Measurements on unstrained SiC (alpha, wurtzite, P63mc) find an electron mass of 0.6 m_e (300 K). We ran GFN1-xTB (tight binding) on 51R-SiC (ε_[0001] = +3.6%, uniaxial) and found that its electron effective mass is 0.60 m_0.

We ran rVV10 on C6H4BrNO [P21/c] (at 2 GPa) (remark: doubtful) and found that its electron effective mass is 3.71 m_0.

When Lu3SbO3 [C2/m] is calculated with DFT-r2SCAN (remark: doubtful), the electron effective mass is 4.39 m_0.

When K2SI3Br3 [Fmm2] (+0.8% biaxial strain in the (001) plane) is calculated with DFT-r2SCAN, the electron effective mass is 0.28 m_0.

When Na2TaVS4 [P-62m] is calculated with DFT-r2SCAN, the electron effective mass is 0.64 m_0.

When Ba3Lu2Se6 [I4/mmm] is calculated with DFT-PBEsol, the electron effective mass is 0.81 m_0.

We ran TPSS on BaSr2CaS4 [Cmmm] ((001) in-plane biaxial strain of -1%) (remark: doubtful) and found that its electron effective mass is 0.42 m_0.

We ran WC on Ga2BN3 [Imm2] and found that its electron effective mass is 0.28 m_0.

We ran DFT-r2SCAN on chalcopyrite CuAlSe2 (ε_[001] = +0.5%, uniaxial) and found that its electron effective mass is 0.15 m_0.

When AgBGeO4 [I-4] is calculated with DFT-PBEsol, the electron effective mass is 0.38 m_0.

We ran DFT-HSE06 on B2PAs [I-42d] (ε_[001] = -0.8%, uniaxial) and found that its electron effective mass is 0.29 m_0.

Measurements on unstrained GaSe (phase not stated) find an electron mass of 1.6 m_e (along c). When delta-GaSe [P63mc] (+1.2% shear strain between [11-20] and [0001]) is calculated with r2SCAN+D3(BJ), the electron effective mass is 0.14 m_0.